According to PBEsol, perovskite-type BiScO3 (fully relaxed, space group R3c, pseudocubic a ≤ b ≤ c, single-domain response at constant strain, 0 K) (remark: not checked against measurements; the cell is polar, so this may be a frozen ferroelectric's response) has a lowest principal static permittivity of 29.0, a middle principal static permittivity of 48.0 and a highest principal static permittivity of 48.4. According to r²SCAN-D4//ωB97X-D3(BJ), the gas-phase dissociative electron attachment e⁻ + iPr-amd → CH3CHNC(CH3)NCH(CH3)2⁻ + CH3 (parent molecule: the neutral radical of the N,N'-diisopropylacetamidinato ligand) (remark: not checked against measurements) has a thermochemical threshold energy at 0 K of 0.82 eV. According to r2SCAN, an O atom (bonded to 1 In, 2 Ga and 1 Zn; 3.44 Å from the defect) at interstitial H (charge +1; as a hydroxyl; nearest metals Ga at 2.4 Å, Ga at 2.6 Å, In at 2.7 Å, In at 2.8 Å and Ga at 2.9 Å) in a-InGaZnO4 (cooling rate 270 K/ps) (remark: such values missed their lab check; a learned potential made the glass; the sign means little, as η is near 1) has a quadrupole coupling C_Q of ¹⁷O of -1.05 MHz and a field-gradient asymmetry η of 0.94. According to ωB97M-V/SMD//B3LYP-D4 with no outer waters, the reaction of [Co(H2O)6]²⁺ with C2H3O2⁻ in water to give [Co(C2H3O2)(H2O)5]⁺ and H2O (ligand, in any protonation state: acetate) (remark: this method missed its lab check; the method's mean absolute error on like measurements is 8.1 log units) has a log10 of the binding constant at 25 °C of 7.4 and a standard Gibbs energy of reaction at 25 °C of -42.2 kJ/mol. According to r²SCAN+rVV10, a full inhibitor layer of hexamethyldisilazane (bound by SiMe3(NHSiMe3) + H* → SiC3H9* + SiC3H11N) on methylated amorphous SiO2 with 2.8 × 10¹⁴ Si-CH3/cm² and 1.4 × 10¹⁴ OH/cm² (SiOCH model) (1.45 nm² periodic slab, molecular surface concentration 0.7 nm⁻²) (remark: another form might fill its gaps; one patch of a glass that a learned potential made; the slab may have a lower form) has a mean length of the Si-O bonds to the surface of 1.66 Å, a mean Bader charge of a molecule's largest adsorbed fragment of 0.87 e and a change in the cell's dipole moment from the uninhibited surface (positive if its positive end points outward) of 0.18 e Å. According to ωB97M-V//ωB97X-D3(BJ), the gas-phase dissociation TiPhCl3 → TiPhCl2 + Cl (remark: not checked against measurements) has a bond dissociation energy at 0 K of 3.97 eV. At the PBEsol + Kubo-Greenwood level, a random distribution of interstitial oxygen in TiAl (P4/mmm, tetragonal) (2.9 defects per 100 lattice sites, static lattice, directionally averaged) (remark: not checked against measurements) shows a residual resistivity of 36.8 μΩ cm and a residual resistivity per defect concentration of 13 μΩ cm per % of sites. At the optB88-vdW//rev-vdW-DF2 level, CH3CHNCH3 adsorbed on the ScSi (010) face terminated by scandium and silicon (c axis shortest, b axis longest) (remark: the same calculation in rev-vdW-DF2 missed its lab check on binding energies; the program warned about an electronic state) shows a harmonic free energy of adsorption at 10 Pa (200 °C) of -0.39 eV, a harmonic free energy of adsorption at 10 Pa (300 °C) of -0.13 eV and a harmonic free energy of adsorption at 10 Pa (400 °C) of 0.14 eV. According to r2SCAN, an In atom (neighbours O at 2.06, 2.12, 2.14, 2.14 and 2.19 Å; nearest metal Zn at 3.13 Å; 2.67 Å from the defect) at an O vacancy (charge +2; the missing O was bonded to 2 In, 1 Ga and 1 Zn; nearest metals In at 2.0 Å, Zn at 2.2 Å, Ga at 2.3 Å, In at 2.7 Å and Zn at 3.3 Å) in amorphous In-Ga-Zn oxide (In:Ga:Zn = 1:3:6) (remark: such values missed their lab check, which had only other elements; a learned potential made the glass; includes a lasting rearrangement of the glass; the sign means little, as η is near 1) has a quadrupole coupling C_Q of ¹¹⁵In of -246 MHz and a field-gradient asymmetry η of 0.93. According to DD-PBE0 on r²SCAN geometries, interstitial Mo in amorphous Zr2Al2O7 (q = +3, mean over supercells) (remark: not checked against measurements; a learned potential made the glass; a lower path may be missing; a saddle is unconfirmed) has a barrier to migrate 10 Å from its lowest site of 5.89 eV. At the ωB97M-V//ωB97X-D3(BJ) level, the gas-phase dissociation GeH3(NMe2)⁺ → GeH2(NMe2)⁺ + H (remark: not checked against measurements) shows a dissociation energy at 0 K of 2.07 eV. According to RPBE//rev-vdW-DF2, the reaction Ti(CH3)2(Cp)* → Ti(CH3)(Cp)* + CH3* on Al-terminated Al3Ti(110) has an activation barrier from the adsorbed reactant of 0.06 eV. At the TASK level, O interstitial near the amorphous Al2O3/amorphous InGaZn4O7 interface (depth of 5.4 Å in amorphous Al2O3 from interface 2, 1 O neighbor(s) in charge state +2, 4 Al neighbor(s) in charge state -2) (remark: one site in one model; a metastable level in HSE06; the glass itself may hold the carrier; the defect moves or rebonds away from this site; the same calculation in HSE06 missed its lab check) shows a transition level above valence band of amorphous InGaZn4O7 (+1/0) of 0.04 eV. According to scalar-relativistic MP2, an isolated pair of neutral S and Au atoms (lowest electronic state found, head-on collision, by centre-of-mass energy) (remark: not checked against measurements) has a distance of closest approach (at 1 eV) of 1.713 Å, a distance of closest approach (at 3 eV) of 1.644 Å, a distance of closest approach (at 10 eV) of 1.499 Å, a distance of closest approach (at 30 eV) of 1.305 Å, a distance of closest approach (at 100 eV) of 1.059 Å and a distance of closest approach (at 300 eV) of 0.836 Å. At the vdW-DF2 level, C2H4 adsorbed on the bare (110) facet of Ta (0.81 intact molecules per nm²) (remark: at best metastable, as a reacted form is lower in r2SCAN+rVV10) shows a shortest bond from adsorbate C to surface Ta of 2.33 Å. According to RPBE ΔSCF on r²SCAN+rVV10 geometries, a C atom (in C14H17Ru; bonded to H and 2 C, and to 2 Ru of the surface) of reacted Ru(EtCp)2 (split into C14H17Ru (on Al and Ru) and H (on Ru)) on clean (110) surface of RuAl (coverage = 1.00/nm2) (remark: its lab check passed, but had no case like this; other products may be lower) has a core-level C 1s binding energy (from the Fermi level, calibrated to one measured line) of 284.67 eV.